DFT results

compound  space group  method  remark  result
La3O7Ta  No. 62  r²SCAN  -  self-trapping energy of the hole polaron 0.64 eV; self-trapped hole level depth 1.97 eV
LiNaO4W  No. 91  r²SCAN  -  self-trapping energy of the hole polaron 0.80 eV; self-trapped hole level depth 2.25 eV
layered alpha-AlLiO2  -  r²SCAN  -  self-trapping energy of the hole polaron 0.73 eV; self-trapped hole level depth 2.25 eV
Al2BeO4  No. 227  r²SCAN  -  self-trapping energy of the hole polaron 0.65 eV; self-trapped hole level depth 2.12 eV
inverse spinel Cd2O4Sn  No. 74  r²SCAN  -  self-trapping energy of the hole polaron 0.34 eV; self-trapped hole level depth 0.86 eV
Er2K3O12P3  No. 15  r²SCAN  -  self-trapping energy of the hole polaron 0.99 eV; self-trapped hole level depth 2.55 eV
AuO2Rb  No. 63  r²SCAN  -  self-trapping energy of the hole polaron 0.16 eV; self-trapped hole level depth 0.65 eV
ordered Ga0.25Al0.75N  No. 6  r²SCAN  no self-trapped carrier was found  self-trapping energy of the hole polaron 0.00 eV